First-principles data

[HSEsol] tetragonal GeSeS (P-4m2), 2 + 2 superlattice: median energy of optical excitations = 6.306 eV
[DFT-LDA] orthorhombic TiMo (Pmmm), 1 + 1 superlattice: electronic DOS in a window of about ±0.4 eV centered on the Fermi energy = 1.256 states/eV per atom
[r2SCAN meta-GGA] tetragonal NbWGa (I4mm): density = 11.77 g cm⁻³, average distance from each atom to its closest neighbor = 2.764 angstrom, length of lattice vector a = 3.373 angstrom, cell parameter along the c axis = 8.593 angstrom, average distance from W to its 10 nearest neighbors = 2.792 angstrom
[PET-OMat-S (machine-learned potential)] orthorhombic SrCaNi2Sn2Ge4 (Amm2), 1 + 1 superlattice: average volume per atom = 21 Å³ per atom
[AM05] orthorhombic Pd2NiPtSi2 (Pmm2), 3 + 3 superlattice (remark: doubtful: it includes the strain energy of another functional's geometry): formation enthalpy = -0.7 eV/atom
[TPSS] tetragonal Sr2Cu2AlGaN2 (P4mm), 1 + 1 superlattice (remark: doubtful: it includes the strain energy of another functional's geometry): formation enthalpy = -0.4 eV/atom
[r2SCAN meta-GGA] Cs2MoI3Br3 (P-3m1), 2 + 2 superlattice: calculated electronic band gap = 0.0 eV
[HSE06+D3] GaSe, sheet: calculated lowest direct band-gap energy E_dir = 2.864 eV